First-principles data

crystal, space group, system, method, result, measured
Sr2HfSe4, P2_1/m, -, HSE06, theoretical band gap E_g 2.96 eV, -
Ta3Co2Cu, P4/mmm, -, HSE06, DOS near E_F (about ±0.2 eV) 0.657 states/eV per atom, -
Sr3Hg2Sn2, Immm, -, PBEsol, volume 31.4 Å^3/atom, -
Nb2Co2GaAs, I-42d, on the lattice of Nb2Co2GaSb, HSE06, theoretical band gap E_g 1.08 eV, -
Ru4NiAl5, C2/m, "ε_[010] = -1.5%, uniaxial", r2SCAN, distance from Al to its farthest first-shell neighbor 3.039 Å; strain averaged over the two transverse directions 0.393 %, -
GdCoGe3, I4mm, -, HSE06, E_form -0.43 eV/atom, -
Kr, Fm-3m, at a pressure of 4 GPa, M08-SO, theoretical E_g^dir 10.68 eV, "Kr (solid, Fm-3m) at ambient pressure: band gap 11.7 eV (20 K, optical absorption)"
Ce4Pt3AuIn2, Amm2, -, HSE06, DOS near E_F (about ±0.2 eV) 0.803 states/eV per atom, -